First-principles data

With PBEsol, we obtain for In3GaAl2Sb6 [P3m1] (-1% biaxial strain in the (11-20) plane) a lattice strain perpendicular to the (11-20) planes of 0.776 %.

Calculations on Ba2TiSnO6 [P4/mmm] (+1% biaxial strain in the (110) plane) with r2SCAN yield a unit cell dimension a of 5.754 Å, a c-axis lattice parameter of 4.119 Å, a calculated density of 6.542 g/cc, an avg. NN distance r_NN of 2.183 Å, a minimum first-shell coordination distance d_min of Ti of 1.965 Å and a largest Ti–ligand distance in the first coordination shell of 2.060 Å.